RPBE//rev-vdW-DF2 gives the reaction cyclo[CH(Si)CHCHCHCH]* → (Cp)* + Si* on Si-terminated NiSi2(111) (remark: not checked against measurements) a ΔE$_{rxn}$ (species adsorbed separately) of -0.32 eV.
rev-vdW-DF2//r2SCAN+rVV10 predicts that the etch reaction ZnCl2(s) + pyridine(g) → ZnCl2(py)(g) (py = pyridine) of bulk solid ZnCl$_{2}$ (Pna21) (remark: only r2SCAN+rVV10 has a lab check's verdict) has an overall reaction energy, normalised to the number of atoms removed of 0.27 eV.
r2SCAN+rVV10 gives the reaction Al-O + H2 → Al-H + H-O of one molecule with one Al-O bond in Al$_{2}$O$_{3}$ (amorphous) (one bond chosen as representative, 1.78 Å long, coordination 5 O at the attacked Al and 3 Al at the leaving O, angles to the bond at that O 129° and 136°) (remark: a learned potential made the glass; other bonds change too; the attacked bond doesn't fully break) a ΔE$_{ZPE}$ for the reaction (starting from the free gas and the empty glass) of 0.26 eV.
rev-vdW-DF2 predicts that SiH$_{2}$Cl_ad → SiH$_{2}$_ad + Cl_ad on RhSi(011) (MnP-type, Si-terminated, axes b < a < c) (remark: not checked against measurements) has a ΔE$_{rxn}$ (species adsorbed separately) of -0.14 eV.
r²SCAN predicts that an O atom (bonded to 2 In and 1 Zn at 1.90 to 2.13 Å) in amorphous phase of In-Ga-Zn-O with 2:1:1 cation stoichiometry (defect-free quenched configuration #3) (remark: such values missed their lab check; a learned potential made the glass) has a ¹⁷O quadrupole coupling constant (C_Q) of 5.39 MHz and an asymmetry parameter η of the electric field gradient tensor of 0.88.
r2SCAN+rVV10 gives a free-standing (-111) film of 6 cation layers cut from monoclinic (P21/c) ZrO2 (bare, doped with 2 Y for Zr and 1 O vacancy per 44 Å² cell, dopants in the second cation layer) (remark: not checked against measurements) a ΔE$_{sol}$ (host + bixbyite Y$_{2}$O$_{3}$ → doped host + monoclinic ZrO$_{2}$) of 0.403 eV per Y and a doping-induced change in the vacuum level difference (dopant-side surface minus opposite surface) of -0.51 eV.
r2SCAN ΔSCF predicts that the S$_{\mathrm{Si}}$–Al$_{\mathrm{Si}}$ pair in Si (charge +1, atom: Si with 3 Si at 2.35 to 2.37 Å and 1 S at 2.39 Å, 2.4 Å from the defect) (remark: such values missed their lab check; one k-point can split like atoms by about 0.3 eV; the frozen core may make Si's shifts 10 to 20% too large) has an initial-state term of ΔE$_{B}$(Si 2p) (defective minus perfect crystal) of 1.35 eV.
rev-vdW-DF2 with HSE06 band edges gives Zn on Hf's site in 1T-HfS2 (P-3m1) (with the pure elements as reservoirs) (remark: not checked against measurements) a defect formation energy at mid-gap of 4.64 eV and a ground-state defect charge for E$_{F}$ − E$_{V}$ = E$_{g}$/2 of -2 e.